First-principles data

crystal & symmetry & functional & remark & result & measured \\
\hline
P4/nmm PbClF(001) on F-43m CdTe(100) & - & r²SCAN+rVV10 & - & interfacial work of separation 0.223 J m-2; shortest distance across the interface 3.02 angstrom; interface dipole -0.0739 eV & - \\
CaHfO3 & No. 161 & r2SCAN & - & E_form -3.64 eV atom⁻¹ & CaHfO3 (Pnma): formation enthalpy = -433 kcal/mol (298 K) \\
P63/mmc BN(0001) on P42/mnm TiO2(110) & - & r²SCAN+rVV10 & - & interfacial work of separation 0.322 J m-2; shortest distance across the interface 2.85 angstrom; interface dipole 0.00736 eV & - \\
Ir(001) on La2O3(0001) (A-type sesquioxide structure) & - & r²SCAN+rVV10 & this method failed a lab check: a work of adhesion's change between two substrates & interfacial work of separation 1.65 J m-2; work of adhesion W_ad (at most 2γ_metal) 1.65 J m-2; contact angle (CA) 122 deg & - \\
I4/mmm In(101) on Pnma CaSnO3(010) & - & r²SCAN+rVV10 & this method failed a lab check: work of separation & interfacial work of separation 1.16 J m-2 & - \\
PbS(111)/CaAgP(10-10) junction & - & r²SCAN+rVV10 with HSE06 band edges & - & valence band offset E_v(PbS) − E_v(CaAgP) -1.09 eV; conduction band offset E_c(PbS) − E_c(CaAgP) -0.785 eV & - \\
AlAs(111)A/rhombohedral InSe(0001) junction & - & r²SCAN+rVV10 with HSE06 band edges & - & valence band offset E_v(AlAs) − E_v(InSe) 1.08 eV; conduction band offset E_c(AlAs) − E_c(InSe) 1.94 eV & - \\
RuO2(110) on Na(110) & - & r²SCAN+rVV10 & - & interfacial work of separation 2.07 J m-2; shortest distance across the interface 2.17 angstrom; contact potential V_c 2.83 eV & - \\
Fm-3m CaF2(110) on Pnma GdGaO3(100), fit 2 & - & r²SCAN+rVV10 with HSE06 band edges & 4f levels left out & valence band offset E_v(CaF2) − E_v(GdGaO3) -1.63 eV; conduction band offset E_c(CaF2) − E_c(GdGaO3) 2.04 eV & - \\
Fm-3m RbCl(110) on R-3m NaInS2(10-14) & - & r²SCAN+rVV10 with HSE06 band edges & - & valence band offset E_v(RbCl) − E_v(NaInS2) -1.99 eV; conduction band offset E_c(RbCl) − E_c(NaInS2) 1.50 eV & - \\
GaAs0.5Sb0.5/AlAs on In0.49Ga0.51As(110) & - & HSE06+SOC & - & conduction band offset E_c(AlAs) − E_c(GaAs0.5Sb0.5) 0.214 eV; valence band offset E_v(GaAs0.5Sb0.5) − E_v(AlAs) 0.852 eV; computed band gap of GaAs0.5Sb0.5 0.760 eV; computed band gap of AlAs 1.83 eV & - \\
Al0.5In0.5As–GaSb0.625As0.375 heterointerface, pseudomorphic on InP(001) & - & HSE06+SOC & - & conduction band offset E_c(GaSb0.625As0.375) − E_c(Al0.5In0.5As) 0.0223 eV; valence band offset E_v(Al0.5In0.5As) − E_v(GaSb0.625As0.375) -0.804 eV; computed band gap of Al0.5In0.5As 1.43 eV; computed band gap of GaSb0.625As0.375 0.648 eV & - \\
Pd7Se4(100) on AlInN2(010) [wurtzite (10-10)] & - & r²SCAN+rVV10 & this method failed a lab check: work of separation & interfacial work of separation 2.18 J m-2 & - \\
AgTaF6(001) on PbTe(100) & - & r²SCAN+rVV10 & - & interfacial work of separation 0.541 J m-2; shortest distance across the interface 2.64 angstrom; interface dipole 0.677 eV & - \\
Pm-3m BaMoO3(100) on P3121 Te(10-10) & - & r²SCAN+rVV10 with HSE06 band edges & this method failed a lab check: a barrier's change between two metals on one substrate & n-SBH 0.203 eV; p-SBH 0.209 eV & - \\
ordered PbZr0.25Ti0.75O3 & No. 107 & r2SCAN & - & E_form -2.58 eV atom⁻¹ & - \\